Crystal, System, Method, Remark, Result
OH-terminated amorphous HfO2 (6.7 OH nm⁻²), "reaction O-H* + Mo(PhEt)2 → O-Mo(PhEt)(PhEt·H)* (Mo(PhEt)2 = bis(ethylbenzene)molybdenum), in-plane cell area 1.19 nm², pressure of the gas 10 Pa", transition-state theory on HSE06-D3(BJ)//r2SCAN+rVV10, "r2SCAN+rVV10 missed its lab check on sticking probabilities; a lower path may exist; crowded by its periodic images; one patch of a glass that a learned potential made; the product can fall back, so it assumes a further step that takes 1 s", "log10 of the net rate per site in s⁻¹, ignoring competing reactions (150 °C) -10.1; log10 of the net rate per site in s⁻¹, ignoring competing reactions (250 °C) -8.5; log10 of the net rate per site in s⁻¹, ignoring competing reactions (350 °C) -8.8; log10 of the net rate per site in s⁻¹, ignoring competing reactions (450 °C) -9.7"
bare TiN(100) slab, "Mo(CO)6 adsorbed on a full inhibitor layer of benzenethiol (bound by PhSH → C6H5S* + ½ H2; 2.8 per nm²), supercell area of 1.78 nm²", transition-state theory on r2SCAN+rVV10, not checked against measurements; its electronic state is in doubt; with estimated vibrations, Arrhenius activation energy of molecular desorption (250 °C) 0.40 eV; log10 of the prefactor of molecular desorption in s⁻¹ (250 °C) 16.4; log10 of the rate constant of molecular desorption in s⁻¹ (150 °C) 11.6; log10 of the rate constant of molecular desorption in s⁻¹ (250 °C) 12.5
"hydroxylated monoclinic ZrO2(-111), with 4.5 bridging OH per nm²", "MoCl5 adsorbed on a full inhibitor layer of ethanol (bound by EtOH + OH* → C2H5O* + H2O; 4.5 per nm²), less one molecule per cell,, 1.33 nm² cell", transition-state theory on rev-vdW-DF2//r2SCAN+rVV10, not checked against measurements; with estimated vibrations, Arrhenius activation energy of molecular desorption (400 °C) 1.36 eV; log10 of the rate constant of molecular desorption in s⁻¹ (250 °C) 4.6; log10 of the rate constant of molecular desorption in s⁻¹ (400 °C) 7.6; log10 of the rate constant of molecular desorption in s⁻¹ (550 °C) 9.4
bare tungsten(110), "WCl5 adsorbed on a full inhibitor layer of aniline (bound by aniline → C6H6N* + ½ H2; 2.7 per nm²), less one molecule per cell,, in-plane cell area 1.48 nm², pressure of the gas 10 Pa", transition-state theory on r2SCAN+rVV10, not checked against measurements; with estimated vibrations, "log10 of the equilibrium fractional coverage by the intact molecule, ignoring reactions (400 °C) 0.0"
"AlN(0001), with NH2 on three in four of the top Al atoms and NH3 on the rest, carrying the product of N-H* + MoOCl4 → N-MoOCl3* + HCl", "reaction MoOCl3* + H2 → MoHCl3(OH)*, 1.00 nm² cell", ωB97M-V//r2SCAN+rVV10, not checked against measurements; the polar slab has an unscreened field; the precursor's own reaction is doubtful, reaction energy (from the separated reactants to the adsorbed products) 0.33 eV
OH-terminated amorphous SiO2 (4.1 OH nm⁻²), "reaction O-[C3H9Si]* + Ru(acac)3 → O-Ru(acac)2* + [C3H9Si]acac (Ru(acac)3 = tris(acetylacetonato)ruthenium) at a full inhibitor layer of (dimethylamino)trimethylsilane (bound by SiMe3(NMe2) + H* → SiC3H9* + C2H7N; 2.8 per nm²), less one molecule per cell,, in-plane cell area 1.45 nm², pressure of the gas 10 Pa", transition-state theory on rev-vdW-DF2//r2SCAN+rVV10, not checked against measurements; a higher saddle may lie on the way; crowded by its periodic images; one patch of a glass that a learned potential made; the slab has a lower form; with estimated vibrations, "log10 of the net rate per site in s⁻¹, ignoring competing reactions (150 °C) -38.4; log10 of the net rate per site in s⁻¹, ignoring competing reactions (250 °C) -32.0; log10 of the net rate per site in s⁻¹, ignoring competing reactions (350 °C) -27.5"
amorphous MoO3 with 4.1 OH/nm² (model of the native oxide on Mo), "reaction Hf(MeCp)2Me2 → Hf(MeCp)2Me* + Me* (Hf(MeCp)2Me2 = dimethylbis(methylcyclopentadienyl)hafnium), supercell area of 1.46 nm²", optB88-vdW//r2SCAN+rVV10, not checked against measurements; one patch of a glass that a learned potential made, reaction energy (from the separated reactants to the adsorbed products) -1.91 eV
bare copper(111), "reaction [C6H6N]* + Ru(EtCp)(dmpd) → dmpd* + [C6H6N]Ru(EtCp) (Ru(EtCp)(dmpd) = (2,4-dimethylpentadienyl)(ethylcyclopentadienyl)ruthenium) at a full inhibitor layer of aniline (bound by aniline → C6H6N* + ½ H2; 5.4 per nm²), in-plane cell area 1.48 nm², pressure of the gas 10 Pa", transition-state theory on rev-vdW-DF2//r2SCAN+rVV10, "not checked against measurements; a surface atom is drawn up, over an unknown barrier; from a constrained structure, not a true saddle; the final products' energy is unknown; with estimated vibrations", "log10 of the net rate per site in s⁻¹, ignoring competing reactions (150 °C) -41.0; log10 of the net rate per site in s⁻¹, ignoring competing reactions (250 °C) -33.5; log10 of the net rate per site in s⁻¹, ignoring competing reactions (350 °C) -28.3"
bare TiC(100), "reaction [C4H9S]* + Hf(NMe2)4 → NMe2* + [C4H9S]Hf(NMe2)3 (Hf(NMe2)4 = tetrakis(dimethylamido)hafnium) at a full inhibitor layer of butanethiol (bound by BuSH → C4H9S* + H*; 2.5 per nm²), 1.21 nm² cell, gas at 10 Pa", transition-state theory on r2SCAN+rVV10, "not checked against measurements; from a constrained structure, not a true saddle; the true top may be higher; with estimated vibrations", Arrhenius activation energy of the reaction from the adsorbed state (250 °C) 1.20 eV; log10 of the prefactor of the reaction from the adsorbed state in s⁻¹ (250 °C) 9.7; log10 of the rate constant of the reaction from the adsorbed state in s⁻¹ (250 °C) -1.8; log10 of the reaction probability per collision (250 °C) -13.2
"β-Si3N4(0001) with 6.0 OH and 6.0 NH per nm², carrying the product of O-H* + RuCp2 → O-Ru(C5H5)* + CpH", "reaction Ru(C5H5)* + H2 → RuH(C5H5)* + H* (with that H on an atom that held the fragment), in-plane cell area 1.50 nm², pressure of the gas 10 Pa", transition-state theory on ωB97M-V//r2SCAN+rVV10, "not checked against measurements; a higher saddle may lie on the way; an unconfirmed saddle; from a constrained structure, not a true saddle; the product can fall back, so it assumes a further step that takes 1 s; the slab has a lower form", "log10 of the net rate per site in s⁻¹, ignoring competing reactions (150 °C) -9.5; log10 of the net rate per site in s⁻¹, ignoring competing reactions (250 °C) -9.8; log10 of the net rate per site in s⁻¹, ignoring competing reactions (350 °C) -10.0; log10 of the net rate per site in s⁻¹, ignoring competing reactions (450 °C) -10.2"
"Si(100)-(2×1), with one H on each dimer atom, carrying the product of Si-H* + Ru(EtCp)(dmpd) → Si-Ru(EtCp)* + Hdmpd", "H2 adsorbed, supercell area of 1.18 nm²", transition-state theory on rev-vdW-DF2//r2SCAN+rVV10, not checked against measurements; the reference surface relaxed to a lower form, Arrhenius activation energy of molecular desorption (250 °C) 0.18 eV; log10 of the rate constant of molecular desorption in s⁻¹ (150 °C) 9.7; log10 of the rate constant of molecular desorption in s⁻¹ (250 °C) 10.1; log10 of the rate constant of molecular desorption in s⁻¹ (350 °C) 10.3; log10 of the rate constant of molecular desorption in s⁻¹ (450 °C) 10.5
bare molybdenum(110), "reaction [C12H28NSi]* + MoCl5 → Cl* + [C12H28NSi]MoCl4* at a full inhibitor layer of (dimethylamino)dimethyl(octyl)silane (bound by SiMe2(nOct)(NMe2) → SiC12H28N* + ½ H2; 2.6 per nm²), in-plane cell area 1.54 nm², pressure of the gas 10 Pa", transition-state theory on rev-vdW-DF2//r2SCAN+rVV10, "not checked against measurements; each molecule is taken to wait as the bound ion; from a constrained structure, not a true saddle; the adsorbed precursor is ionized, so this holds only at about one per cell; the top may be a constrained point on the way into the layer; with estimated vibrations", log10 of the rate constant of the reaction from the adsorbed state in s⁻¹ (400 °C) -1.4
OH-terminated amorphous Al2O3 (7.2 OH nm⁻²), "(cyclopentadienyl)indium adsorbed on a full inhibitor layer of (dimethylamino)trimethylsilane (bound by SiMe3(NMe2) + H* → SiC3H9* + C2H7N; 2.7 per nm²), less one molecule per cell,, in-plane cell area 1.11 nm², pressure of the gas 10 Pa", transition-state theory on rev-vdW-DF2//r2SCAN+rVV10, not checked against measurements; one patch of a glass that a learned potential made; the slab has a lower form; with estimated vibrations, "log10 of the equilibrium fractional coverage by the intact molecule, ignoring reactions (250 °C) -5.6"
bare cobalt(0001), "dicarbonyl(cyclopentadienyl)cobalt adsorbed on a full inhibitor layer of aniline (bound by aniline → C6H6N* + ½ H2; 2.0 per nm²), supercell area of 1.47 nm²", transition-state theory on r2SCAN+rVV10, "not checked against measurements; the inhibitors move aside, over an unknown barrier; with estimated vibrations", Arrhenius activation energy of molecular desorption (250 °C) 0.68 eV; log10 of the prefactor of molecular desorption in s⁻¹ (250 °C) 17.2; log10 of the rate constant of molecular desorption in s⁻¹ (150 °C) 9.0; log10 of the rate constant of molecular desorption in s⁻¹ (250 °C) 10.6; log10 of the rate constant of molecular desorption in s⁻¹ (350 °C) 11.6
"Si0.5Ge0.5(100) whose mixed Si-Ge dimers bear OH on Si and H on Ge, on alternating sides of the row", "reaction O-H* + MoO2Cl2 → O-MoO2Cl* + HCl at a full inhibitor layer of (dimethylamino)trimethylsilane (bound by SiMe3(NMe2) + H* → SiC3H9* + C2H7N; 3.3 per nm²), less one molecule per cell,, in-plane cell area 1.22 nm², pressure of the gas 10 Pa", transition-state theory on rev-vdW-DF2//r2SCAN+rVV10, not checked against measurements; one random arrangement of the alloy; with estimated vibrations, "log10 of the net rate per site in s⁻¹, ignoring competing reactions (250 °C) -0.4; log10 of the net rate per site in s⁻¹, ignoring competing reactions (400 °C) -0.5; log10 of the net rate per site in s⁻¹, ignoring competing reactions (550 °C) -0.6"
hydroxylated (0001) face of hexagonal La2O3 at an areal OH density of 10.0 nm⁻², "reaction Ru(tmm)(CO)3 → Ru(tmm)(CO)2* + CO (Ru(tmm)(CO)3 = tricarbonyl(trimethylenemethane)ruthenium) at a full inhibitor layer of butanethiol (bound by BuSH + OH* → C4H9S* + H2O; 5.8 per nm²), in-plane cell area 1.20 nm², pressure of the gas 10 Pa", transition-state theory on rev-vdW-DF2//r2SCAN+rVV10, "not checked against measurements; from a constrained structure, not a true saddle; the final products' energy is unknown; the slab has a lower form; the surface has many forms, and lower ones may exist; with estimated vibrations", "log10 of the net rate per site in s⁻¹, ignoring competing reactions (150 °C) -99.1; log10 of the net rate per site in s⁻¹, ignoring competing reactions (250 °C) -80.4; log10 of the net rate per site in s⁻¹, ignoring competing reactions (350 °C) -67.7"